Computed values

Au substituting for Ti in TiS in P-6m2 (1 in 18) was studied in HISS, where its density of states N(E) averaged over approximately E_F ± 0.4 eV equals 0.199 states/eV per atom. A neutral B interstitial in Y3In4 in R-3 (28-atom cell) was studied in r²SCAN, where its density of states N(E) averaged over approximately E_F ± 0.4 eV equals 0.572 states/eV per atom. Within GGA-PBEsol, the neutral Sn vacancy (VSn) in Hf2Ni9Sn in P4/mmm, no. 123 (48 atoms/cell) is found to have a density of states N(E) averaged over approximately E_F ± 0.4 eV of 0.840 states/eV per atom. Within HISS, the neutral Ir vacancy (VIr) (site 2 of 3) in Ca2Ir4P3Zn in P-4m2, no. 115 (30 atoms/cell) is found to have a density of states N(E) averaged over approximately E_F ± 0.4 eV of 0.317 states/eV per atom. Within AM05, a Nb dopant on a Ta site (Nb_Ta) (site 3 of 3) in C7Ta6V in R-3m, no. 166 (4.17% Nb substitution) (remark: doubtful: the cells may differ in a second way, such as a distortion that only some of them made, so their differences needn't come from the stated change) is found to have a density of states N(E) averaged over approximately E_F ± 0.4 eV of 0.350 states/eV per atom. A Zn dopant on a Pd site (Zn_Pd) in Ni4PdV in F-43m, no. 216 (1 of 4 replaced) was studied in HISS, where its density of states N(E) averaged over approximately E_F ± 0.4 eV equals 0.561 states/eV per atom. Within r2SCAN+SOC, MgRhPtAl in F-43m is found to have a density of states N(E) averaged over approximately E_F ± 0.4 eV of 0.371 states/eV per atom. Within mBEEF, a Cd dopant on a Mo site (CdMo) in A15 Mo3Si (1 of 24 replaced) (remark: doubtful: the average over energy may be far from the value at the Fermi level itself, and can even change the other way) is found to have a density of states N(E) averaged over approximately E_F ± 0.4 eV of 0.500 states/eV per atom. Within GGA-PBEsol, an Ag dopant on a Ru site (AgRu) in CrIr6Ru in P4/mmm, no. 123 (1 of 4 replaced) (remark: doubtful) is found to have a density of states N(E) averaged over approximately E_F ± 0.4 eV of 0.897 states/eV per atom, a spin polarization near the Fermi level of 2.80 %, a total spin moment m_s of the cell of 1.097 μB and a highest spin magnetic moment among all atomic sites of 1.195 μB. The neutral Se vacancy (VSe) (site 2 of 4) in Bi4InSe7 in P-3m1, no. 164 (36 atoms/cell) was studied in r2SCAN+SOC, where its density of states N(E) averaged over approximately E_F ± 0.4 eV equals 0.230 states/eV per atom. The neutral Ba vacancy (VBa) in Ba2O6PbSc in Fm-3m, no. 225 (30 atoms/cell) was studied in r²SCAN, where its density of states N(E) averaged over approximately E_F ± 0.4 eV equals 0.897 states/eV per atom. Within r2SCAN-L, CaN4Sr in C2, no. 5 is found to have a density of states N(E) averaged over approximately E_F ± 0.4 eV of 0.467 states/eV per atom.